{"formula": "ZrNiCuSi2", "sg": "No. 119", "xc": "BLYP", "formation energy from the elements [eV/atom]": -0.49}
{"formula": "LaMg6Al2", "sg": "No. 123", "xc": "AM05", "formation energy from the elements [eV/atom]": -0.12}
{"formula": "CsZnInBr2Cl4", "sg": "C2", "xc": "HSE06", "formation energy from the elements [eV/atom]": -1.41}
{"formula": "Y5AlN6", "sg": "Cmmm", "xc": "PBEsol", "formation energy from the elements [eV/atom]": -1.60}
{"formula": "HfZr4VN6", "sg": "No. 156", "xc": "r2SCAN", "remark": "not the ground state; doubtful", "formation energy from the elements [eV/atom]": -1.77}
{"formula": "PtNiGeSi", "sg": "Pmm2", "xc": "PBEsol", "formation energy from the elements [eV/atom]": -0.41}
{"formula": "CaGa4P4S", "sg": "R3m", "xc": "r2SCAN+D3(BJ)-ATM", "remark": "doubtful: it includes the strain energy of another functional's geometry", "formation energy from the elements [eV/atom]": -0.76}
{"formula": "YRu6P4", "sg": "No. 187", "xc": "MS-B86bl", "formation energy from the elements [eV/atom]": -0.76}